Computed values

DFT-r2SCAN run on Ge [Fd-3m], cleavage through a sheet of interstitial H in the (111) plane, 3.58 H per nm² or 1 per 2 primitive cells of the plane, neutral cell, cut between atomic planes 2.46 Å apart, with H in the crystal before cleaving (remark: estimated from the stress that remains) finished: out-of-plane expansion at the sheet = 0.45 Å